{"formula": "F/Co(0001) adlayer system with atomic F", "case": "0.85 nm² cell", "xc": "rev-vdW-DF2", "remark": "at best metastable in rev-vdW-DF2; may be far too high, as forms that rebuild the surface were set aside", "work function for an areal density of 21.2 adsorbates per nm² [eV]": 9.15, "mean Bader partial charge summed over each adsorbate, at 21.2 adsorbates per square nanometer [e]": -0.42}